According to r2SCAN, Cu2 O4 Y1 (C2/c) has a mean onsite force constant of the yttrium atoms of 199 N/m, a mean onsite force constant of the copper atoms of 318 N/m and a mean onsite force constant of the oxygen atoms of 202 N/m.
At the r2SCAN level, half-Heusler ScNiSb shows a strongest IR peak position of 244 cm^-1, an integrated molar absorption coefficient of the strongest IR band of 508 km/mol, a total integrated IR intensity of 713 km/mol and a max. polar LO freq. of 265 cm^-1.
According to r2SCAN, C1 Co1 Ho1 (P42/mmc) has a formation enthalpy of -0.41 eV/atom.
At the r²SCAN+rVV10 and r²SCAN level, Al1 Ga2 Te3 (C2/m) shows a strongest IR peak position of 190 cm^-1, an integrated molar absorption coefficient of the strongest IR band of 286 km/mol, a total integrated IR intensity of 773 km/mol and a max. polar LO freq. of 302 cm^-1.
At the r²SCAN+U and HSE06 level, Cl1 Co1 O3 Sr2 (P21/m) shows a static dielectric constant ε_0 of 15.0.
At the r2SCAN level, Au2 Ge1 Se4 Sr1 (I222) (remark: signs depend on the cell's orientation) shows a second-order nonlinear coefficient d14 of -28.7 pm/V.
According to r²SCAN+SOC, mobile electrons in Bi2 O2 S1 (Pnnm) (remark: The undoped crystal's own electrons and holes change the coefficient by 10 μV/K or more up to 10¹⁸ per cm³ at 900 K, and the second set's often at heavier doping and lower temperature too. Those values hang on the gap, and on giving electrons and holes the same relaxation time. r2SCAN usually makes a gap too narrow. HSE06 gives these bands a gap of 1.25 eV) has a 900 K Seebeck coefficient when doped to 1e+18 carriers per cubic centimeter of -436 μV K⁻¹, a 900 K Seebeck coefficient when doped to 1e+19 carriers per cubic centimeter of -279 μV K⁻¹ and a 900 K Seebeck coefficient when doped to 1e+20 carriers per cubic centimeter of -128 μV K⁻¹.
At the HSE06 level, Ni1 O8 P2 Sr2 (P21/c) shows an ion-clamped dielectric constant of 2.72, an index of refraction of 1.65, a birefringence of 0.030, a reflectance in the transparent region below the gap of 0.060 and an electronic dipole polarizability of 15.2 Å³ per formula unit.
At the r2SCAN level, O2 Si1 (I-42d) shows an elastic compliance sum S11 + S12 at 0 K of 23.6 1/TPa, a s13(0 K) of -4.13 1/TPa and a s33(0 K) of 12.3 1/TPa.
At the r2SCAN level, P1 Rh1 Te1 (Pbca) (remark: without LO-TO splitting) shows an ω_max(Γ) of 400 cm^-1.
According to r2SCAN, the 3d core orbital of selenium in In4 S1 Se3 (P63mc) (reference: 2H-NbSe2, in space group 194) has a core-electron binding energy (CEBE) measured from the VB top of 53.74 eV, a core-level shift of 0.64 eV, an initial-state contribution to the binding energy shift of 0.10 eV and a relaxation contribution to the binding energy shift of 0.54 eV.
At the r²SCAN+SOC level, p-type conduction in Ag1 F6 P1 Se3 (C2/m) shows a 600 K Seebeck coefficient when doped to 1e+18 carriers per cubic centimeter of 754 μV K⁻¹, a 600 K Seebeck coefficient when doped to 1e+19 carriers per cubic centimeter of 556 μV K⁻¹, a 600 K Seebeck coefficient when doped to 1e+20 carriers per cubic centimeter of 360 μV K⁻¹ and a 600 K Seebeck coefficient when doped to 1e+21 carriers per cubic centimeter of 175 μV K⁻¹.
According to r2SCAN, Cu1 P2 (P21/c) (temperature: 600 K) has a lattice component of thermal conductivity (κ_l) of 1.4 W/m-K, a lattice thermal conductivity without isotope scattering of 1.4 W/m-K, a phonon thermal conductivity for a grain size of 100 nm of 1.1 W/m-K, a phonon thermal diffusivity of 0.54 mm²/s, a ρc_v of 2.49 MJ/(m³ K) and a specific-heat-weighted anharmonic phonon linewidth in percent of frequency of 7.6.
According to HSE06+SOC, As1 Ir1 Sb1 (P21/c) has a S (undoped, τ ∝ 1/DOS, 600 K) of 188 μV K⁻¹ and a S (undoped, τ ∝ 1/DOS, 900 K) of 285 μV K⁻¹.
At the r2SCAN level, B12 Ho1 (Fm-3m) shows a Drude plasma energy of 5.4 eV, a ⟨v_F²⟩^(1/2) of 1.11 ×10⁶ m/s, a ħω_ln of 40 meV, an Allen–Dynes root-mean-square phonon frequency ω_2 of 61 meV, a product λ⟨ω²⟩ of electron-phonon coupling strength and mean-square phonon energy of 1100 meV² and a phonon energy at which the cumulative electron-phonon coupling λ(ω) reaches half its total of 41 meV.
At the r²SCAN and HSE06 level, Al1 La3 Mn1 S7 (P63) shows a static dielectric constant ε_0 of 18.4.
According to r2SCAN, Y6TeO12 (R-3) has a F_vib(50 K) of 64 meV/atom, a F_vib(100 K) of 63 meV/atom, a F_vib(200 K) of 54 meV/atom, a F_vib(298 K) of 38 meV/atom, a F_vib(600 K) of -47 meV/atom and a F_vib(1000 K) of -217 meV/atom.
According to HSE06, the O 1s core level of MgSb2O6 (P42/mnm) has a core-electron binding energy (CEBE) measured from the VB top of 527.24 eV.
At the r²SCAN+U+rVV10 level, F2 Sn1 V1 (C2/m) (remark: has imaginary modes; without LO-TO splitting) shows an ω_max(Γ) of 423 cm^-1.
According to HSE06+SOC, Bi1 Se1 Te1 (C2/m) has a thermopower S (undoped, T = 300 K) of 49 μV K⁻¹, a thermopower S (undoped, T = 600 K) of 36 μV K⁻¹ and a thermopower S (undoped, T = 900 K) of 3 μV K⁻¹.
According to r²SCAN+rVV10 and r²SCAN, Al1 Ba2 Sc1 Te5 (Cmc21) has an elastic stiffness constant C44 of 12.6 GPa, an elastic stiffness constant C55 of 31.2 GPa and an elastic stiffness constant C66 of 21.8 GPa.
According to r2SCAN, S3 Sc1 Y1 (Pnma) (temperature: 600 K) has an ω at 50% κ_ph accumulation (100 nm grains) of 72 cm^-1 and an ω at 90% κ_ph accumulation (100 nm grains) of 259 cm^-1.
At the r2SCAN level, Cl6 Cu1 Rb2 Rh1 (Fm-3m) shows a √⟨u²⟩ per Cartesian component for Rb at 298 K of 0.146 Å, a √⟨u²⟩ per Cartesian component for Cu at 298 K of 0.137 Å, a √⟨u²⟩ per Cartesian component for Rh at 298 K of 0.094 Å and a √⟨u²⟩ per Cartesian component for Cl at 298 K of 0.144 Å.
According to r²SCAN+SOC, p-type conduction in Mo1 N2 (P63/mmc) (remark: The undoped crystal's own electrons and holes change the coefficient by 10 μV/K or more up to 10¹⁸ per cm³ at 900 K, and the second set's often at heavier doping and lower temperature too. Those values hang on the gap, and on giving electrons and holes the same relaxation time. r2SCAN usually makes a gap too narrow. HSE06 gives these bands a gap of 1.50 eV) has a 900 K Seebeck coefficient when doped to 1e+18 carriers per cubic centimeter of 624 μV K⁻¹, a 900 K Seebeck coefficient when doped to 1e+19 carriers per cubic centimeter of 464 μV K⁻¹, a 900 K Seebeck coefficient when doped to 1e+20 carriers per cubic centimeter of 273 μV K⁻¹ and a 900 K Seebeck coefficient when doped to 1e+21 carriers per cubic centimeter of 115 μV K⁻¹.